First-principles data

Crystal  Space group  Case  Theory  Remark  ΔE (vs. Pnma phase) [meV per atom]
PdGe  P63/mmc  started as wurtzite  DFT (PBEsol)  doubtful: it includes the strain energy of another functional's geometry  411.5
CrP (chromium(III) phosphide)  No. 194  starting prototype: NiAs  DFT (PBE)  doubtful: it includes the strain energy of another functional's geometry  45.43